DFT results

Crystal	System	Theory	Remark	Result
substitutional nitrogen impurity (N_O) in amorphous InGaZnO4	average over sites	HISS	a learned potential made the glass; not checked against measurements, and a related check on crystals missed	E_CBM - E(-1/+1) 1.34 eV; E(-1/+1) - E_VBM 2.05 eV
oxygen interstitial (O_i) in a-In-Ga-Zn-O with In:Ga:Zn = 2:1:2	at a site where it rests at charge 0 as a peroxide ion, with O bonded to Zn at 1.99 Å, Zn at 2.05 Å, and O bonded to Ga at 2.10 Å, In at 2.24 Å, Zn at 2.25 Å	r2SCAN	a learned potential made the glass; not checked against measurements, and a related check on crystals missed; the RPA puts such levels lower in energy; one site in one model	E_CBM - E(-2/0) 0.57 eV
O vacancy in amorphous Ga–Zn–O with a cation ratio Ga:Zn of 1:5	average over sites	r2SCAN	a learned potential made the glass; not checked against measurements; the RPA puts such levels lower in energy	E_CBM - E(0/+2) 0.11 eV; E_c − E(+2/0), both charge states taken after any downhill hop -0.09 eV; ε(+2/0) referenced downward from E_CBM, both charge states constrained to one site 0.17 eV
molecular O2 trapped interstitially in an amorphous In/Ga/Zn oxide, In:Ga:Zn = 1:2:1	void-adjacent site whose q = 0 configuration is triplet O2 with neither O metal-bound	r2SCAN	a learned potential made the glass; not checked against measurements, and a related check on crystals missed; one site in one model	E_CBM - E(-2/0) 0.21 eV; E_CBM - E(-1/0) 0.34 eV; E_CBM - E(-2/-1) 0.08 eV
hydrogen interstitial (H_i) in a-In-Ga-Zn-O with In:Ga:Zn = 2:1:1	171-atom cell, configuration 3	HSE06	a learned potential made the glass; not checked against measurements; the RPA puts such levels lower in energy	conduction band minimum minus the (+1/-1) transition level from the lowest formation energy over sites in each charge state (only the hydride included for -1) -1.09 eV; +1/-1 transition level depth below the conduction band edge, from the global-minimum site of each charge state -0.85 eV
interstitial O in amorphous In2O3	at a site where it rests at charge 0 as a peroxide ion, with O bonded to In at 2.22 Å, In at 2.28 Å, In at 2.34 Å, and O bonded to In at 2.15 Å, In at 2.51 Å	r2SCAN	a learned potential made the glass; not checked against measurements, and a related check on crystals missed; the RPA puts such levels lower in energy; one site in one model	E_CBM - E(-2/0) 0.24 eV
Ga substituting for B in free-standing single-layer h-BN	-	dielectric-dependent range-separated hybrid r²SCAN	the conduction band edge is a weakly bound state; such values missed their lab check	E_CBM - E(-1/0) 2.12 eV
one N atom replacing one O atom in amorphous In-Ga-Zn oxide (In:Ga:Zn atomic ratio 1:4:1)	at an O site with original Ga–O bond lengths of 1.85, 1.91 and 2.01 Å	HSE06	a learned potential made the glass; not checked against measurements, and a related check on crystals missed; the RPA puts such levels lower in energy; one site in one model	E_CBM - E(-1/+1) 0.61 eV